BaMg2PdZn (P4/mmm) | r²SCAN | Re(ε) at 633 nm 4.5 | imaginary part of the dielectric function at 633 nm 13
VWMo (Amm2) | r²SCAN | Re(ε) at 633 nm -1.3 | imaginary part of the dielectric function at 633 nm 27
antiperovskite Mn$_{3}$NSn (Pm$\bar{3}$m) | r²SCAN | Re(ε) at 633 nm -1.7 | imaginary part of the dielectric function at 633 nm 19
AgBa$_{4}$Pd$_{3}$ (Pmm2) | r²SCAN | Re(ε) at 633 nm 2.4 | imaginary part of the dielectric function at 633 nm 12
GeMg$_{2}$Rh$_{5}$Si$_{2}$ (P4/mbm) | r²SCAN | Re(ε) at 633 nm -0.05 | imaginary part of the dielectric function at 633 nm 16
CaBi (P63/mmc) | r2SCAN+rVV10 | Re(ε) at 633 nm 3.7 | imaginary part of the dielectric function at 633 nm 0.72
Mo$_{4}$V (R$\bar{3}$m) | r²SCAN | Re(ε) at 633 nm -0.70 | imaginary part of the dielectric function at 633 nm 30
Al$_{2}$Hf$_{6}$Ru (P$\bar{6}$2m) | r²SCAN | Re(ε) at 633 nm 2.9 | imaginary part of the dielectric function at 633 nm 17
TlCuTeSe3 (Cmcm) | r2SCAN+rVV10 | Re(ε) at 633 nm 8.0 | imaginary part of the dielectric function at 633 nm 23
Ge$_{4}$Ir$_{3}$La$_{2}$Zn (P$\bar{4}$m2) | r²SCAN | Re(ε) at 633 nm -2.4 | imaginary part of the dielectric function at 633 nm 12
TaNbWMn (F-43m) | r²SCAN | Re(ε) at 633 nm 9.8 | imaginary part of the dielectric function at 633 nm 26
CaMg2Cu (Cmcm) | r²SCAN | Re(ε) at 633 nm -8.9 | imaginary part of the dielectric function at 633 nm 13
CoPt2 (Immm) | r²SCAN | Re(ε) at 633 nm -17 | imaginary part of the dielectric function at 633 nm 28
B$_{2}$GaNi$_{5}$Zn$_{2}$ (P4/mbm) | r²SCAN | Re(ε) at 633 nm -5.5 | imaginary part of the dielectric function at 633 nm 14
PrZn$_{3}$ (Pnma) | r²SCAN | Re(ε) at 633 nm -0.57 | imaginary part of the dielectric function at 633 nm 23
Sc6RuPd (I4/mmm) | r²SCAN | Re(ε) at 633 nm 0.37 | imaginary part of the dielectric function at 633 nm 12
Co$_{2}$MoNb$_{2}$Ta (Fmm2) | r²SCAN | Re(ε) at 633 nm -3.0 | imaginary part of the dielectric function at 633 nm 36
Au5Zn2In (Cmmm) | r²SCAN | Re(ε) at 633 nm -19 | imaginary part of the dielectric function at 633 nm 18
AlPt$_{2}$Zn (P4/mmm) | r²SCAN | Re(ε) at 633 nm -4.2 | imaginary part of the dielectric function at 633 nm 9.2
AgGa$_{2}$Y$_{3}$ (P4/mmm) | r²SCAN | Re(ε) at 633 nm -2.2 | imaginary part of the dielectric function at 633 nm 27
Au$_{4}$CuSn$_{3}$Sr$_{2}$ (P$\bar{4}$m2) | r²SCAN | Re(ε) at 633 nm -2.2 | imaginary part of the dielectric function at 633 nm 18
Al$_{2}$Ir$_{2}$PdZnZr$_{3}$ (Amm2) | r²SCAN | Re(ε) at 633 nm 4.2 | imaginary part of the dielectric function at 633 nm 27
AgMgSc$_{2}$ (Fm$\bar{3}$m) | r²SCAN | Re(ε) at 633 nm 2.8 | imaginary part of the dielectric function at 633 nm 12
AlCo$_{9}$V$_{2}$ (P4/mmm) | r²SCAN | Re(ε) at 633 nm -8.9 | imaginary part of the dielectric function at 633 nm 40